formula	symmetry	system	theory	remark	result
β-Si3N4	-	site: N, Wyckoff 2c (3-fold axis)	PBEsol	-	on-site spring constant k_min of nitrogen in the most compliant direction 9.2 eV/Å²; on-site force constant of N along the intermediate principal axis 37.8 eV/Å²; on-site force constant of N along the stiffest direction 37.8 eV/Å²
clean Si-Co-Si trilayer-terminated CoSi2(111) with adsorbed MoO2Cl2	-	molecularly adsorbed at 0.91 per nm²	r2SCAN+rVV10	partly dissociated, with a bond stretched by over 18%	sum of the net atomic Bader charges over the adsorbate -2.61 e; ΔΦ_ads 0.45 eV
adsorption structure of MoF6 on unterminated cubic TaN(100), distorted	-	molecularly adsorbed at 0.65 per nm²	r2SCAN+rVV10	the thin slab distorts; the surface is metastable, as it has a lower form; at best metastable, as a reacted form is lower in r2SCAN+rVV10	shortest adsorbate–surface Mo–N distance 2.19 Å; shortest adsorbate–surface F–Ta distance 2.06 Å; maximum change in Mo–F bond length upon adsorption 0.307 Å
cyclo[C(CH2CH3)(O)CHCHCHCH] surface species on molybdenum (110)	-	-	rev-vdW-DF2	this method missed its lab check	ΔEf (vs. CH4(g), H2O(g), H2(g)) 4.25 eV
sublimation Fe2(C4H14NSi2)4(s) → Fe2(C4H14NSi2)4(g) (C4H14NSi2 has SMILES C[SiH](C)[N-][SiH](C)C)	-	molecular crystal, sp. gr. P-1, Z(primitive) = 1	PBE0-D4//rev-vdW-DF2	the same calculation in rev-vdW-DF2 missed its lab check on differences between like compounds; the crystal's bond lengths may be wrong, to judge by measurements	static-lattice sublimation energy 149.2 kJ mol⁻¹; ΔH_sub(298 K) estimated as ΔE_static − 2RT 144.2 kJ mol⁻¹; van der Waals (D4) contribution to the static-lattice sublimation energy 177.1 kJ mol⁻¹
platinum silicide Pt2Si	I4/mmm, no. 139	randomly distributed substitutional Si on Pt sites, concentration 9% on the platinum sublattice, 6.1 per 100 sites overall	PBEsol	even the perfect host changes shape in PBEsol, so it may not keep this structure; many defects may have changed form on relaxing; a cell changed shape, which a film might not allow	typical nearest-neighbour Si–Si separation 2.57 Å; typical nearest-neighbor distance from Si to Pt 2.43 Å; typical nearest-neighbour Pt–Pt separation 2.80 Å
elementary step SiF2N(CH3)2* + * → SiFN(CH3)2* + F* on NiSi2(111) with Si termination	-	-	RPBE//rev-vdW-DF2	not checked against measurements	reaction energy at infinite separation of the adsorbed species -0.08 eV
Pd2Al3 intermetallic	P-3m1, no. 164	Al vacancy	PBEsol	the same calculation in r2SCAN missed its lab check on diffusion in compounds	effective defect formation energy in the stoichiometric compound at 300 °C 2.09 eV
polar Pca2₁ ZrO2 with cation-site fractions of 6.25% Y and 6.25% Ta	-	(001) epitaxial film, biaxial strain of +2%, alloy modelled by one Zr28Y2Ta2O64 SQS, spatially uniform switching via a tetragonal structure	r2SCAN+rVV10	the band's highest image may be no saddle; the tetragonal structure is no minimum here, so the path may pass by others	average volume per cation in the transition-state structure 35.09 Å^3; calculated E_gap (at the transition state) 4.43 eV
freestanding Hf0.5Zr0.5O2 membrane with (101) faces and 8 cation layers, derived from the polar oIII polymorph (Pca2_1)	-	polar along c, Hf and Zr ordered in alternate layers, after adsorption of 5 H2O on each face of the 37 Å² cell	r2SCAN+rVV10	not checked against measurements	(d_7,8 − d_bulk)/d_bulk for cation planes numbered from the +P face 1.2 %
4H-SiC	P63mc	P on Si's site next to interstitial H, on the quasi-cubic site of Si, net spin 0 μB at charge +2 and 1 μB at charge +1, in a metastable form at charge +1	HSE06	one charge is never the lowest (negative U); it has rearranged away from the named sites; the pair isn't bound at some charges; one vibration describes it poorly; from an extrapolated curve; such values missed their lab check	dimensionless Huang–Rhys coupling constant S for the defect relaxing in charge state +1 from its charge +2 geometry 14
the gas-phase dissociation AlEt2 → AlEt + C2H5	-	-	B2GP-PLYP-D3(BJ)//ωB97X-D3(BJ)	not checked against measurements	ΔE_diss(0 K) 1.64 eV
rock salt Al0.67Sc0.33N with Ge on 12.5% of the cation sites and compensating vacancies on 4.17% of the cation sites	-	stress-free, one quasi-random Al24Sc16Ge6N48 cell	PBEsol	the same calculation in r2SCAN+rVV10 missed its lab check	energy difference from the wurtzite phase, E − E_wurtzite 60.7 meV per formula unit
Ge-I	-	substitutional Cr, q = -1, S = 3/2, without phonon–carrier scattering, n_def = 1×10²⁰ cm⁻³	HSE06 (partly with r2SCAN force constants) + T-matrix and Boltzmann transport	the same calculation in r2SCAN missed its lab check on dopants that give free carriers; leaves out scattering by the defect's spin or reorientation; from a small supercell, whose images affect the defect strongly	mean phonon scattering rate at 0.5 THz due solely to defect-induced IFC changes 7.2 ns⁻¹; mean phonon scattering rate at 1 THz due solely to defect-induced IFC changes 160 ns⁻¹; mean phonon scattering rate at 1.5 THz due solely to defect-induced IFC changes 38 ns⁻¹; mean phonon scattering rate at 2 THz due solely to defect-induced IFC changes 110 ns⁻¹; mean phonon scattering rate at 3 THz due solely to defect-induced IFC changes 74 ns⁻¹; mean phonon scattering rate at 4 THz due solely to defect-induced IFC changes 17 ns⁻¹
gas-phase ion-pair formation e⁻ + SiI(NMe2)3 → SiI(NMe2)2⁺ + NMe2⁻ + e⁻	-	-	r2SCAN-D4//ωB97X-D3(BJ)	not checked against measurements	thermochemical threshold at 0 K 9.16 eV
gas-phase ligand-exchange reaction ZrCl4 + AlH(CH3)2 → ZrHCl3 + Al(CH3)2Cl	-	-	PBE0-D3(BJ)//ωB97X-D3(BJ)	not checked against measurements	298 K reaction enthalpy 28.5 kJ mol⁻¹